{"compound": "Y2MnAl3", "space_group": "P63/mmc", "method": "r2SCAN", "mean Bader basin volume V_Bader of Y [Å3]": 17.1, "mean Bader basin volume V_Bader of Mn [Å3]": 20.9, "mean Bader basin volume V_Bader of Al [Å3]": 21.9}
{"compound": "CaRh2PdC", "space_group": "P4/mmm", "method": "r2SCAN", "mean Bader basin volume V_Bader of Ca [Å3]": 11.6, "mean Bader basin volume V_Bader of Rh [Å3]": 17.6, "mean Bader basin volume V_Bader of Pd [Å3]": 17.6, "mean Bader basin volume V_Bader of C [Å3]": 7.9}